First-principles data

LaSO (Cmce), (110) surface, 13.4 Å film; SevenNet-0 (machine-learned potential); surface energy 0.7 J/m²
FePd (P-6m2), (11-20) surface, 8.2 Å film; DFT (PBE); surface energy 1.5 J/m²
PdSe2 (Pa-3), (010) surface, 6.3 Å film; MACE-MPA-0 (machine-learned potential); surface energy 0.2 J/m²
trigonal Rb2PdC2 (P-3m1), (11-20) slab, 8.0 Å thick layer; PET-OMAD-S (machine-learned potential); surface energy 0.3 J/m²